[PBEsol] Cd2ZnS2Se in Imm2: hole mass (harmonic mean over directions) = 0.260 m_e
[PBE] hcp copper, [112̄0] axis strained uniaxially by +2%: lowest optical phonon at the zone centre (negative if imaginary) = 102.0 cm⁻¹
[MACE-MPA-0 (machine-learned potential)] Cd₂ZnO₃ in Immm, orthorhombic: shear modulus (Hill average) = 47.36 GPa, Young's modulus (Hill average) = 127.3 GPa
[PET-OMAD-S (machine-learned potential)] Pb₂Si₃C₅ in R3m, rhombohedral (remark: without LO-TO splitting): highest zone-center phonon frequency = 851 cm-1